Calculated properties

compound & symmetry & case & functional & remark & ω$_{max}$(Γ) [cm^-1] \\
\hline
ScCo2Al & Fm-3m & on the lattice of ScCo2Sn & HSE03 & doubtful; without LO-TO splitting & 262 \\
orthorhombic LuAlTa$_{2}$O$_{8}$ & #65 & - & MACE-MPA-0 (machine-learned potential) & without LO-TO splitting & 788 \\
tetragonal Ga$_{2}$AlAsSb$_{2}$ & #119 & -3% strain applied along the [110] axis & DFT-r2SCAN & without LO-TO splitting & 281 \\
monoclinic Sn$_{7}$C & #6 & - & MACE-MPA-0 (machine-learned potential) & without LO-TO splitting & 446 \\
cubic MgSc$_{3}$N & #221 & - & DFT-r2SCAN & without LO-TO splitting & 398 \\
tetragonal IrCuSn$_{4}$ & #123 & - & PET-OMat-S (machine-learned potential) & without LO-TO splitting & 160 \\
monoclinic ordered Sc$_{0.5}$In$_{0.25}$Al$_{0.25}$N & #10 & - & DFT-PBEsol & without LO-TO splitting & 677 \\
Hg3Zn3S2Te4 & P3m1 & - & MACE-MPA-0 (machine-learned potential) & without LO-TO splitting & 261 \\
tetragonal Au$_{2}$CuZn & #123 & - & SOGGA & without LO-TO splitting & 184 \\
orthorhombic Cu$_{5}$Ag$_{3}$ & #38 & - & MACE-MPA-0 (machine-learned potential) & without LO-TO splitting & 205 \\
monoclinic Rb$_{2}$TlInBr$_{4}$ & #10 & in the K$_{2}$TlInBr$_{4}$ lattice & DFT-r2SCAN & without LO-TO splitting & 104 \\
monoclinic Ca$_{3}$CoO$_{6}$ & #12 & - & DFT-PBEsol & without LO-TO splitting & 680 \\
orthorhombic Ca$_{4}$NBiTe & #63 & - & PET-OMAD-S (machine-learned potential) & without LO-TO splitting & 446 \\
tetragonal PbGeTe$_{4}$ & #97 & (001) biaxial strain, ε = +0.5% & DFT-HSE06 & without LO-TO splitting & 184 \\
rhombohedral TiTa$_{4}$ & #166 & - & EAM (force field) & without LO-TO splitting & 227 \\
AuCd-type MoPt & - & (010)-plane biaxial strain: -2.4%, cell clamped out of plane & DFT-PBEsol & without LO-TO splitting & 256 \\
orthorhombic Ti$_{2}$BN & #63 & strained +2.25% in shear between [100] and [010] & PET-OMat-S (machine-learned potential) & without LO-TO splitting & 819 \\
tetragonal Rb$_{2}$NaZrOF$_{5}$ & #107 & - & r²SCAN+D3(BJ)-ATM & without LO-TO splitting & 788 \\
monoclinic ordered Ta$_{0.5}$Nb$_{0.5}$OBr$_{2}$I & #8 & ε = +1.6% along [001], all other strain components zero & rVV10 & without LO-TO splitting & 423 \\
monoclinic Cu$_{2}$Au$_{2}$Ag & #15 & (001) biaxial strain, ε = +1.5% & DFT-PBEsol & without LO-TO splitting & 214 \\
trigonal In$_{2}$NP & #156 & - & PET-OMat-S (machine-learned potential) & without LO-TO splitting & 503 \\
Rb2Li2OBr2 & I4/mmm & - & BLYP+D3 & without LO-TO splitting & 403 \\
orthorhombic ordered GaP$_{0.4}$As$_{0.6}$ & #44 & - & GFN1-xTB (tight binding) & without LO-TO splitting & 325 \\
CaInSnH & P3m1 & - & DFT (LDA) & without LO-TO splitting & 1286 \\
rhombohedral NaLuPo$_{2}$ & #166 & +2.4% strain applied along the [11$\bar{2}$0] axis & DFT-r2SCAN & without LO-TO splitting & 146 \\
rhombohedral ordered In$_{0.2}$Al$_{0.8}$P$_{0.2}$As$_{0.8}$ & #160 & -1.5% strain applied along the [0001] axis & DFT-r2SCAN & without LO-TO splitting & 445 \\
Ta2NbAsP2 & Amm2 & - & MACE-MPA-0 (machine-learned potential) & without LO-TO splitting & 291 \\
tetragonal Na$_{3}$TaSe$_{4}$ & #121 & under an applied pressure of 3 GPa & DFT-PBEsol & without LO-TO splitting & 290 \\
trigonal Sr$_{3}$S$_{2}$Te & #164 & - & PET-OMAD-S+D3(BJ) (machine-learned potential) & without LO-TO splitting & 248 \\
Ba2Au3Ga & Pmm2 & - & PET-MAD-S 1.6 (machine-learned potential) & without LO-TO splitting & 184 \\
MoPd5 & P-62m & - & DFT-PBEsol & without LO-TO splitting & 234 \\
orthorhombic SrLaLiSSe$_{2}$ & #63 & - & DFT-r2SCAN & without LO-TO splitting & 423 \\